Ag2HgSnSSe3 (Cm); DFT (r2SCAN) (remark: doubtful: so small a gap may close between the k-points); computed E_gap: 0.0 eV
monoclinic Sc6NiRu2Ir3 (C2/m, No. 12), +2% uniaxial deformation along [010]; DFT (r2SCAN); wavenumber of the lowest-lying optical phonon at the Brillouin zone centre (negative if imaginary): 104.4 cm-1
rhombohedral RhIr2Al4 (R-3m, No. 166), fixed RhCo2Al4 cell; hybrid DFT (HSE06); computed E_gap: 0.0 eV
hexagonal Y3CoAl3Sn2 (P-62m, No. 189); HSE12s; elastic stiffness c33: 169.6 GPa; elastic stiffness c44: 88.03 GPa; Poisson's ratio from the Hill-averaged bulk and shear moduli: 0.205; longitudinal wave velocity of the polycrystalline aggregate: 5.462 km s⁻¹; polycrystalline shear wave velocity: 3.326 km s⁻¹; ΘD (elastic): 395.1 K
Sr2OBrI (C2/m); DFT-PBEsol; electron band mass: 0.34 m_0
orthorhombic Si2CGe (Fmm2, No. 42), -1.6% uniaxial deformation along [001]; DFT (r2SCAN); mean density of states in a window of roughly ±0.2 eV centred on EF: 0.031 states/eV per atom; strain energy: 2.326 meV per atom; σ_uniaxial (tensile > 0): -2.860 GPa
trigonal MgHgZn2Te4 (P3m1, No. 156); MACE-MPA-0+D3(BJ) (machine-learned potential); formation energy from the elements: -0.4 eV/atom
tetragonal Ta2W2Mo (I4mm, No. 107), +2% uniaxial deformation along [100]; DFT (r2SCAN) (remark: without LO-TO splitting); highest Γ-point phonon frequency: 247 cm-1